First-principles data

r2SCAN predicts that MgCdHg3S5 (space group R3m, No. 160) (biaxially strained by -4.5% in the (10-10) plane) has an E_strain of 23.71 meV/atom and a mean biaxial stress (tension positive) of -3.300 GPa.
SCC-DFTB (tight binding) predicts that Si (space group Ia-3) (+1.5% biaxial strain in the (110) plane, other dimensions held) (remark: without LO-TO splitting) has a highest optical phonon frequency at Γ of 453 1/cm. When unstrained Si (Fd-3m) is measured, the highest zone-centre phonon is 520 cm⁻¹ (Raman scattering).
HSE06 predicts that Mg2Zn3O5 (space group I4/mmm, No. 139) (biaxially strained by +2% in the (001) plane) has a calculated smallest valence-to-conduction band gap at the same k-point of 4.313 eV. As measured, Zn0.6Mg0.4O (alloy, wurtzite, P63mc) has an optical gap of 4.35 eV (film, 298 K, approximate, excitonic absorption edge, barrier layers, optical transmittance).
PBEsol predicts that K2TaBiO6 (space group Fm-3m, No. 225) (remark: doubtful) has an εs of 28.
PBEsol predicts that distrontium copper trioxide (space group Immm, No. 71) (uniaxial [001] strain of +2%, laterally clamped) has a lowest zone-center optical phonon frequency (negative if imaginary) of 114.4 1/cm.
r2SCAN predicts that NaZn2AlS4 (space group I-42m, No. 121) has a ρ of 3.045 g/cm3, a mean nearest-neighbour (NN) spacing of 2.329 angstrom, a lattice parameter a of 5.709 angstrom, a cell length c of 10.34 angstrom and an average distance from the Zn site to its 4 nearest neighbors of 2.369 angstrom.
r2SCAN predicts that CrMo (space group Fd-3m, No. 227) (at the lattice parameters of VMo) has a total magnetic moment per atom of 0.0 μB per atom.
HSE06 predicts that K3RbCl4F4 (space group Amm2, No. 38) has a calculated band gap of 4.4 eV.
PET-OMat-S (machine-learned potential) gives Cu2InMnSe4 (space group I-42m, No. 121) a G_Hill of 15.53 GPa, an E_VRH of 42.66 GPa, an elastic stiffness constant C11 of 68.60 GPa, an elastic stiffness constant C12 of 50.72 GPa, an elastic stiffness constant C13 of 49.72 GPa and an elastic stiffness constant C33 of 67.68 GPa.
PBEsol gives IrGaGe (space group F-43m, No. 216) an elastic stiffness constant C44 of 21.23 GPa, a polycrystalline Poisson's ratio ν (Hill average) of 0.439, a longitudinal sound velocity vl (polycrystalline) of 4.002 km s⁻¹, an aggregate shear-wave velocity VS of 1.317 km s⁻¹ and an elastic Debye temperature θD of 173.5 K.
r2SCAN predicts that YSO (space group Cmce, No. 64) has an enthalpy of formation of -2.9 eV/atom.
r2SCAN predicts that Fr2Rb3KH6 (space group Cm, No. 8) has a ρ of 3.612 g/cm3, a mean nearest-neighbour (NN) spacing of 3.003 angstrom, a lattice parameter a of 22.56 angstrom, a b of 4.316 angstrom, a cell length c of 7.481 angstrom and a lattice angle β of the conventional cell of 109.3 °.